DFT results

| compound | symmetry | functional | effective mass of electrons [m₀] |
|---|---|---|---|
| PaCr2IO8 | Cmmm, #65 | r²SCAN | 0.90 |
| rubidium magnesium ruthenium chloride (RbMgRuCl6) | P312, #149 | r²SCAN+rVV10 | 30.00 |
| C12H8F3N3O | P-1, #2 | r²SCAN+rVV10 | 3.30 |
| sodium manganese indium oxide (Na3MnIn3O8) | R-3m, #166 | r²SCAN+U | 1.60 |